DFT results

Within BLYP, Mn$_{Cu}$ (site 6 of 7) in Ni$_5$Cu$_7$ [P3m1, #156] (14.3% Mn) is found to have a D(E) averaged from about 0.4 eV below to about 0.4 eV above E$_F$ of 1.038 states/eV per atom, a spin polarisation in the vicinity of the Fermi level of -34.57 %, a total spin magnetic moment of the cell of 4.545 Bohr magnetons and a highest spin moment of any atom of 2.370 Bohr magnetons. La$_6$GeTe$_5$ [C2/m, #12] was studied in vdW-DF (remark: doubtful: it includes the strain energy of another functional's geometry), where its ΔH$_f$ equals -1.5 eV atom⁻¹. Au$_5$Cu$_3$Sn$_8$ [P3m1, #156] was studied in r²SCAN+SOC, where its D(E) averaged from about 0.4 eV below to about 0.4 eV above E$_F$ equals 0.329 states/eV per atom. La$_2$Au$_3$GaAl$_4$ [P$\bar{4}$m2, #115] was studied in HSE06, where its D(E) averaged from about 0.4 eV below to about 0.4 eV above E$_F$ equals 0.363 states/eV per atom. P substituting for Ge in GeSi4 [I-4m2] (1 in 10) was studied in HSE06, where its calculated widest DOS gap near the Fermi level E$_F$ equals 0.997 eV and its calculated electronic gap between occupied and empty levels equals 0.000 eV. Experiment gives Si0.8Ge0.2 (alloy, amorphous) an optical gap of 1.62 eV (film, hydrogenated (a-Si1-xGex:H), glow discharge). V$_{S}$[0] (site 2 of 4) in CdHgSSe [Cm, #8] (32-atom cell, from the pure elements) was studied in HSE06, where its formation energy equals 1.8 eV. Within PET-OMat-S (machine-learned potential), ordered Ga2Se0.5S0.5Te2 [Cm] is found to have an isotropic aggregate V$_S$ of 1.796 km s⁻¹ and a Debye temperature Θ$_D$ from the average sound velocity of 188.5 K. Within PBEsol, a (11$\bar{2}$0) slab of CdInSbSe (about 9 Å thick (on the ordered crystal's own axes)) is found to have an E$_{vac}$ − E$_{VBM}$ of 5.1 eV. Within PBEsol, Y$_2$CoIr$_2$Rh [C2/m, #12] is found to have a calculated band gap of 0.0 eV. V$_{Ta}$[0] in Ta$_2$CrS$_6$ [C2/m, #12] (36-atom cell, from the pure elements) was studied in HSE06 (remark: doubtful: it includes the strain energy of another functional's geometry), where its formation energy equals 4.3 eV. Within PBEsol, V$_{O}$[0] in Cu$_6$InO$_8$Cl [Fm$\bar{3}$m, #225] (32-atom cell, from the pure elements) is found to have a formation energy of 2.3 eV. Within HSE06, TiV$_5$Mo$_2$ [I4/mmm, #139] is found to have a D(E) averaged from about 0.4 eV below to about 0.4 eV above E$_F$ of 1.107 states/eV per atom.